α-cristobalite SiO₂(101) slab with single (Q3) silanols at a coverage of 4.9 nm⁻², O atom (in a molecule with no bond to the surface; bonded to H and C; accepting 2 H bonds from O, donating an H bond to O) of intact adsorbed iPrOH, at a coverage of 0.61/nm² by PBEsol ΔSCF on r2SCAN+rVV10 geometries (remark: its lab check passed, but had no case like this) -> O 1s core-electron binding energy (CEBE) from the adsorbate-free substrate's vacuum level on a scale anchored to one measured line 538.68 eV, binding energy offset of the oxygen 1s photoemission peak from the substrate's own peak 0.74 eV